crystal, symmetry, system, theory, strain energy per atom [meV atom⁻¹], ⟨σ∥⟩ (tension positive) [GPa]
Cu3AgGa2Al2Te8, "C2, monoclinic", -0.8% equibiaxial strain in (001), SevenNet-l3i5 (machine-learned potential), 0.953, -0.666